First-principles data

| formula | method | remark | result | experiment |
|---|---|---|---|---|
| cubic ZnS(110) covered by BiOI(001) | r2SCAN+rVV10 | - | work of separation 0.191 J/m²; shortest distance across 3.70 Å; interface dipole -0.0621 eV | - |
| AlInAs2(100) [zincblende (110)] covered by Sn(100) | r2SCAN+rVV10 | this method failed a lab check: work of separation | work of separation 0.746 J/m² | - |
| TiO2(100) [P42/mnm] covered by KN3(100), fit 2 | r2SCAN+rVV10 | - | work of separation 0.335 J/m²; shortest distance across 2.23 Å; interface dipole -0.744 eV | - |
| Fm-3m Pt(111) on P42/mnm CrO2(100) | r2SCAN+rVV10 | - | work of separation 1.36 J/m²; shortest distance across 2.01 Å; contact potential -0.600 eV | - |
| Ta3N5(001) covered by AlSb(110) | r2SCAN+rVV10 | - | work of separation 1.04 J/m²; shortest distance across 1.90 Å; interface dipole 1.20 eV | - |
| CaI2(0001) covered by RbLaSe2(0001) | r2SCAN+rVV10 | - | work of separation 0.148 J/m²; shortest distance across 3.82 Å; interface dipole -0.477 eV | - |
| InGaSb2(100) [zincblende (110)] covered by Ti3AlC2(0001) | r2SCAN+rVV10 | this method failed a lab check: work of separation | work of separation 2.65 J/m² | - |
| Fm-3m Pt(111) on P21/c LaVO4(001) | r2SCAN+rVV10 | this method failed a lab check: work of separation | work of separation 0.901 J/m² | - |
| ThO2(111) covered by Na2O(111), fit 2 | r2SCAN+rVV10 | - | work of separation 0.328 J/m²; shortest distance across 2.31 Å; interface dipole -0.497 eV | - |
| GeSb2Te4(0001) covered by Co2Si(101) | r2SCAN+rVV10 | this method failed a lab check: work of separation | work of separation 1.81 J/m² | - |
| TiO(20-1) covered by Ag2F(10-10) | r2SCAN+rVV10 | - | work of separation 2.56 J/m²; shortest distance across 1.89 Å; contact potential 2.16 eV | - |
| OsSi(100) covered by rhombohedral Ga2O3(10-11) | r2SCAN+rVV10 | - | work of separation 2.20 J/m²; shortest distance across 1.70 Å; interface dipole 0.618 eV | - |
| P63/mmc Ti(0001) on Fm-3m Au(111), fit 2 | r2SCAN+rVV10 | - | work of separation 4.29 J/m²; shortest distance across 2.71 Å; contact potential -0.531 eV | - |
| Au(111) in contact with MgO(001) | r2SCAN+rVV10 | this method failed a lab check: a work of adhesion's change between two substrates | work of separation 0.760 J/m²; work of adhesion (at most twice the metal's surface energy) 0.762 J/m²; contact angle 112 degrees | Au on MgO: work of adhesion = 0.67 J/m² ((100) face, solid metal particles, ultrahigh vacuum, HRTEM particle shape) |
| CaS(100) covered by Ga2AsP(100) [zincblende (110)] | r2SCAN+rVV10 | - | work of separation 0.360 J/m²; shortest distance across 2.49 Å; interface dipole 1.16 eV | - |
| Im-3m Mo(110) on Pm-3m TmMg(100) | r2SCAN+rVV10 | - | work of separation 3.32 J/m²; shortest distance across 2.84 Å; contact potential 1.58 eV | - |
| BaB2O4(11-20) covered by Bi2GeTe4(0001) | r2SCAN+rVV10 | - | work of separation 0.339 J/m²; shortest distance across 2.62 Å; interface dipole 0.654 eV | - |
| Pd3B(010) covered by Li(110), fit 2 | r2SCAN+rVV10 | - | work of separation 2.83 J/m²; shortest distance across 2.46 Å; contact potential -0.999 eV | - |
| P-6m2 MoC(10-10) on P63/mcm Ti5Si3(10-10) | r2SCAN+rVV10 | - | work of separation 5.01 J/m²; shortest distance across 2.00 Å; contact potential 1.61 eV | - |
| Cu2SiSe3(010) covered by VH2(111) | r2SCAN+rVV10 | this method failed a lab check: work of separation | work of separation 0.935 J/m² | - |
| CdTe(110) covered by Zr(10-10) | r2SCAN+rVV10 | this method failed a lab check: work of separation | work of separation 1.94 J/m² | - |
| LiF(100) covered by AlP(110) | r2SCAN+rVV10 | - | work of separation 0.442 J/m²; shortest distance across 1.82 Å; interface dipole 2.88 eV | - |
| WB(001) covered by Pt6Si5(001) | r2SCAN+rVV10 | - | work of separation 3.48 J/m²; shortest distance across 2.08 Å; contact potential 0.505 eV | - |
| RbBr(100) covered by ScPt3(100), fit 3 | r2SCAN+rVV10 | this method failed a lab check: work of separation | work of separation 0.559 J/m² | - |